BaCuIrNi(11-20) surface (R3m, rhombohedral), 8.4 Å film | optB86b-vdW | density of states within about 0.2 eV of the Fermi energy: 1.108 states/eV per atom
PtRhScY(110) surface (P4mm, tetragonal), 7.0 Å film | LDA (remark: doubtful) | density of states within about 0.2 eV of the Fermi energy: 0.676 states/eV per atom
As2Mo(010) surface (Cmc21, orthorhombic), 11.7 Å film | optB88-vdW | density of states within about 0.2 eV of the Fermi energy: 0.323 states/eV per atom
Ge2SnTe4(110) surface (C2/m, monoclinic), 7.7 Å film | r2SCAN | density of states within about 0.2 eV of the Fermi energy: 0.276 states/eV per atom
AuGa2Pd2(100) surface (P4/mbm, tetragonal), 7.1 Å film | r2SCAN (remark: doubtful) | density of states within about 0.2 eV of the Fermi energy: 0.447 states/eV per atom
MnS2 (R-3m, rhombohedral), nanosheet, 3 layers | LDA | density of states within about 0.2 eV of the Fermi energy: 0.526 states/eV per atom | spin polarization P close to the Fermi level: -14.10 % | maximum site-projected spin moment: 2.734 Bohr magnetons
As2BaHf(11-20) surface (R-3m, rhombohedral), 10.0 Å film | r2SCAN+SOC | density of states within about 0.2 eV of the Fermi energy: 0.153 states/eV per atom
InNdPt(10-10) surface (P-62m, hexagonal), 6.5 Å film | PBEsol | density of states within about 0.2 eV of the Fermi energy: 2.114 states/eV per atom | spin polarization P close to the Fermi level: 76.59 % | maximum site-projected spin moment: 3.428 Bohr magnetons
InMg2Ru(0001) surface (P63/mmc, hexagonal), 4.2 Å film | rev-vdW-DF2 (remark: doubtful) | density of states within about 0.2 eV of the Fermi energy: 0.775 states/eV per atom
CoNi3Pt(11-20) surface (R3m, rhombohedral), 3.9 Å film | PBEsol | density of states within about 0.2 eV of the Fermi energy: 1.555 states/eV per atom | spin polarization P close to the Fermi level: -71.41 % | maximum site-projected spin moment: 1.983 Bohr magnetons
Cu6Zn (R-3) | WC | density of states within about 0.2 eV of the Fermi energy: 0.278 states/eV per atom
Ti3MoRu2 (P4/mmm) | BLYP | density of states within about 0.2 eV of the Fermi energy: 0.723 states/eV per atom
Ir5Rh4 (I4/mmm), (100) surface, 16.1 Å film | HSE06 | density of states within about 0.2 eV of the Fermi energy: 0.811 states/eV per atom
Ba2Zn (I4/mcm) | LDA | density of states within about 0.2 eV of the Fermi energy: 0.987 states/eV per atom
RuIr3 (P63/mmc), (10-10) surface, 9.4 Å film | optB88-vdW | density of states within about 0.2 eV of the Fermi energy: 1.373 states/eV per atom
IrPdSi2(010) surface (Pmc21, orthorhombic), 6.1 Å film | optB88-vdW | density of states within about 0.2 eV of the Fermi energy: 0.295 states/eV per atom
AsTi2 (I4/mmm, tetragonal) | LDA | density of states within about 0.2 eV of the Fermi energy: 0.737 states/eV per atom
B19 MoPt(110) surface, 4.6 Å film | HSEsol | density of states within about 0.2 eV of the Fermi energy: 0.645 states/eV per atom
IrTiV2(110) surface (Ama2, orthorhombic), 9.8 Å film | r2SCAN | density of states within about 0.2 eV of the Fermi energy: 1.051 states/eV per atom
TiNb2Mo4Al (R-3m) | HSE06 | density of states within about 0.2 eV of the Fermi energy: 0.747 states/eV per atom
Co4Ni5 (I4/mmm, tetragonal) | HSE06 | density of states within about 0.2 eV of the Fermi energy: 0.351 states/eV per atom | spin polarization P close to the Fermi level: -43.18 % | maximum site-projected spin moment: 2.025 Bohr magnetons
Ba2IrO4(100) surface (I4/mmm, tetragonal), 6.0 Å film | PBEsol | density of states within about 0.2 eV of the Fermi energy: 0.795 states/eV per atom
Bi2Ti(100) surface (Fddd, orthorhombic), 5.7 Å film | HSE06 | density of states within about 0.2 eV of the Fermi energy: 0.374 states/eV per atom
AsBiLa2 (R-3m, rhombohedral) | r2SCAN | density of states within about 0.2 eV of the Fermi energy: 0.090 states/eV per atom
Pt2Au (I4/mmm), (110) surface, 5.9 Å film | optB88-vdW | density of states within about 0.2 eV of the Fermi energy: 1.321 states/eV per atom
Ag4Cu(100) surface (Cmcm, orthorhombic), 4.0 Å film | HSE06 (remark: doubtful) | density of states within about 0.2 eV of the Fermi energy: 0.379 states/eV per atom
β-Po(10-10) surface, 12.4 Å film | HSE06 | density of states within about 0.2 eV of the Fermi energy: 0.246 states/eV per atom
AuNb2V(110) surface (P4/mmm, tetragonal), 4.6 Å film | MGGAC | density of states within about 0.2 eV of the Fermi energy: 0.874 states/eV per atom
RuTa4(100) surface (I4/m, tetragonal), 10.8 Å film | HSE06 | density of states within about 0.2 eV of the Fermi energy: 0.466 states/eV per atom
IrPt(100) surface (P4/nmm, tetragonal), 9.6 Å film | r2SCAN | density of states within about 0.2 eV of the Fermi energy: 1.350 states/eV per atom
IrRu(10-10) surface (P-3m1, trigonal), 4.7 Å film | r2SCAN | density of states within about 0.2 eV of the Fermi energy: 1.019 states/eV per atom
Ta2NbW2Mo4 (C2/m), (100) surface, 19.3 Å film | SCAN+rVV10 | density of states within about 0.2 eV of the Fermi energy: 0.592 states/eV per atom